DFT results

Au4PdSr (P-6m2) was studied in r2SCAN, where its magnetic moment equals 0.00 μB per atom. magnesium scandium sulfide (Fd-3m) was studied in r2SCAN+rVV10, where its magnetic moment equals 0.00 μB per atom. CdAg4Ge2S7 (Cc) was studied in r2SCAN+rVV10, where its magnetic moment equals 0.00 μB per atom. ordered HgSe0.25S0.75 (Pmn21) was studied in r2SCAN+rVV10, where its magnetic moment equals 0.00 μB per atom. HfSc5N4 (C2/m) was studied in r2SCAN, where its magnetic moment equals 0.00 μB per atom. V4Mn5O12 (C2/c) was studied in r2SCAN+U (remark: the magnetic order is undecided), where its magnetic moment equals 0.00 μB per atom. Within r2SCAN, ZnLuAsO (P4/nmm) is found to have a magnetic moment of 0.00 μB per atom. Within r2SCAN, Li3Ga2 (R-3m) is found to have a magnetic moment of 0.00 μB per atom. Within r2SCAN+rVV10, Sn2CaSb2 (Cmcm) is found to have a magnetic moment of 0.00 μB per atom. Sr6LaMnB6O18 (P-1) was studied in r2SCAN+U (remark: the magnetic order is undecided), where its magnetic moment equals 0.12 μB per atom. Within r2SCAN+U, RaMn2O9P2 (C2) (remark: the magnetic order is undecided) is found to have a magnetic moment of 0.57 μB per atom. Within r2SCAN, Rh3Zr2Li (P-3m1) is found to have a magnetic moment of 0.00 μB per atom. PbPdSr (Pnma) was studied in r2SCAN, where its magnetic moment equals 0.00 μB per atom. Within r2SCAN+rVV10, BiPb2Te2Se2 (C2/m) is found to have a magnetic moment of 0.00 μB per atom. Within r2SCAN, M′-samarium tantalate (remark: 4f moments left out) is found to have a magnetic moment of 0.00 μB per atom. Within r2SCAN, Mn3Ge2 (R-3m) is found to have a magnetic moment of 0.00 μB per atom.